Computed values

At the DFT (r2SCAN) level, WSi$_{8}$ (space group No. 139) shows a density of 5.543 g/cm³, a mean distance to the nearest neighbour of 2.608 Å, a lattice constant a of 8.468 Å, a lattice constant c of 3.413 Å and a mean distance from the Si site to its 12 nearest neighbours of 2.691 Å. At the DFT (PBEsol) level, B$_2$Cu$_3$Dy (space group P6/mmm) shows a density of 8.906 g/cm³, a mean distance to the nearest neighbour of 2.277 Å, a lattice constant a of 5.060 Å, a lattice constant c of 3.151 Å and a mean distance from the Cu site to its 4 nearest neighbours of 2.148 Å. According to DFT (PBEsol), Mo$_{3}$Co$_{4}$Sn$_{2}$ (space group No. 164) has a density of 10.05 g/cm³, a mean distance to the nearest neighbour of 2.594 Å, a lattice constant a of 4.262 Å, a lattice constant c of 7.994 Å and a mean distance from the Mo site to its 14 nearest neighbours of 2.807 Å. At the r2SCAN+rVV10 level, GeSe$_{3}$ (space group No. 11) shows a density of 5.205 g/cm³, a mean distance to the nearest neighbour of 2.404 Å, a lattice constant a of 5.632 Å, a lattice constant b of 3.913 Å, a lattice constant c of 9.356 Å and a β of the conventional cell of 106.7 °. Experimentally, GeSe3 (amorphous) has a density of 4.355 g/cm³ (293 K). At the DFT (r2SCAN) level, Cr$_{4}$MoN$_{3}$ (space group No. 194) (remark: not the ground state; doubtful) shows a density of 6.832 g/cm³, a mean distance to the nearest neighbour of 2.125 Å, a lattice constant a of 2.880 Å, a lattice constant c of 23.42 Å and a mean distance from the Mo site to its 12 nearest neighbours of 2.836 Å. At the DFT (r2SCAN) level, NaZnPbSb (space group No. 216) shows a density of 6.394 g/cm³, a mean distance to the nearest neighbour of 3.277 Å, a lattice constant a of 7.568 Å and a mean distance from the Zn site to its 8 nearest neighbours of 3.277 Å. According to DFT (PBEsol), Fe$_{2}$AgSe$_{2}$ (space group No. 139) has a density of 7.562 g/cm³, a mean distance to the nearest neighbour of 2.537 Å, a lattice constant a of 3.420 Å, a lattice constant c of 14.17 Å and a mean distance from the Ag site to its 12 nearest neighbours of 3.168 Å. At the DFT (r2SCAN) level, CaYCo$_{2}$Si (space group No. 44) shows a density of 5.077 g/cm³, a mean distance to the nearest neighbour of 2.515 Å, a lattice constant a of 3.746 Å, a lattice constant b of 5.480 Å, a lattice constant c of 8.761 Å and a mean distance from the Si site to its 4 nearest neighbours of 2.271 Å.